r2SCAN meta-GGA run on orthorhombic AlBaCa2 (Cmcm), on the lattice of BaCa2Sn finished: bulk elastic modulus = 20 GPa
r2SCAN meta-GGA run on cubic BaKP (F-43m), -1.2% biaxial strain in the (110) plane finished: mean atomic volume = 36.6 Å3/atom